Simulation summary

PBEsol predicts that monoclinic Ru2GeSi (P2_1, no. 4) (-3% biaxial strain in the (001) plane) has an atomic volume of 13.2 Å3/atom. PBE+rVV10L predicts that rhombohedral GeBi2Se2Te2 (R3m, no. 160) has a ΔH_f of -0.27 eV/atom. SevenNet-l3i5 (machine-learned potential) gives orthorhombic Al4O4TeSe (Cmmm, no. 65) (remark: without LO-TO splitting) a highest Γ-point phonon frequency of 671 1/cm. r²SCAN predicts that hexagonal In5AgTe3 (P-62m, no. 189) has an atomic volume of 30.2 Å3/atom.